Calculated properties

When the reaction SiH2OC(CH3)(CHC(CH3)(O))* → acac* + SiH2* on Ru(10-15) (acac: acetylacetonate) is calculated with rev-vdW-DF2 (remark: not checked against measurements), the reaction energy with each species adsorbed separately is -0.04 eV.
We ran rev-vdW-DF2 on the step in which adsorbed CH3C(C)O and adsorbed O react to give adsorbed CH2C(C)O and adsorbed OH on Mo(321) (remark: not checked against measurements) and found that its reaction energy with each species adsorbed separately is 0.63 eV.